First-principles data

According to r2SCAN meta-GGA, Sn2Ni2Cu3Ag in C2/m, #12 has an electronic DOS in a window of about ±0.4 eV centered on the Fermi energy of 0.351 states/eV per atom.
According to SOGGA, a neutral Au-site vacancy (site 1 of 2) in BiSn5Cu4Au2 in P3m1, #156 (36-atom cell) has an electronic DOS in a window of about ±0.4 eV centered on the Fermi energy of 0.371 states/eV per atom.